revPBE run on PdNi3Si4 (Pm) finished: V/N = 13.2 A^3/atom
GGA-PBEsol run on Rb2Ge2Cl3Br3 (P-4m2) finished: V/N = 30.0 A^3/atom
PET-OMat-S (machine-learned potential) run on Ta-Mn-Rh-Al compound TaMnRhAl (F-43m, No. 216) finished: longitudinal wave velocity of the polycrystalline aggregate = 5.848 km s⁻¹, polycrystalline transverse sound velocity = 3.313 km s⁻¹, ΘD (elastic) = 453.4 K
GGA-PBEsol run on Ti6GaAs (P-6m2), -2% biaxial strain in the (0001) plane finished: relative change in the (0001) interplanar spacing = 1.405 %
PET-MAD-S 1.6 (machine-learned potential) run on Zn3Hg2S3Se2 (R3m, No. 160) finished: bulk modulus B = 60 GPa
r²SCAN run on lead vanadium germanide (PbVGe2) (P4/mmm, No. 123) finished: total magnetic moment per atom = 0.42 Bohr magnetons per atom
GGA-PBE run on chalcopyrite NaPN2 (I-42d, No. 122), -2.4% biaxial strain in the (001) plane, other dimensions held finished: average electron effective mass = 0.81 m_0
GW (G0W0 from PBE) run on orthorhombic TiBaO3 finished: calculated minimum direct energy gap = 3.903 eV; vs expt.: TiBaO3 (tetragonal, P4mm): smallest direct gap = 3.05 eV (single crystal, 298 K, from k^2 extrapolation, optical absorption edge)
GGA-PBEsol run on Ni-Al compound NiAl (R-3m, No. 166), on the lattice of PtAl finished: mean nearest-neighbor separation = 2.623 Å, avg. NN distance at the Ni site (12 neighbors) = 2.759 Å
PBE+D3(BJ) run on tin zirconium selenide (Sn4ZrSe10) (P-3m1, No. 164) (remark: doubtful) finished: c-axis lattice parameter = 30.15 Å
r²SCAN run on GeCSi10 (Cm), +2.25% shear strain between [010] and [001] finished: lowest q = 0 optical phonon frequency ν_opt (minus sign if imaginary) = 111.4 cm⁻¹
GGA-PBE run on zinc sulfide (ZnS) (P6422, No. 181) finished: calculated minimum direct energy gap = 1.538 eV; vs expt.: ZnS (sphalerite, F-43m): band gap = 3.6 eV
LAK run on lead zinc sulfide (PbZnS2) (R-3m, No. 166) finished: average electron effective mass = 0.24 m_0
GGA-PBEsol run on CaMg3 (Fm-3m) finished: calculated Eg = 0.00 eV
PET-OMat-S+D3(BJ) (machine-learned potential) run on Al4Te2SeS (P3m1, No. 156) finished: V/N = 26.5 A^3/atom
GGA-PBEsol run on LiCl (P63mc) finished: lowest q = 0 optical phonon frequency ν_opt (minus sign if imaginary) = 72.40 cm⁻¹, mean clamped-ion dielectric constant = 2.540; vs expt.: LiCl (Fm-3m): electronic permittivity = 2.75 (optical)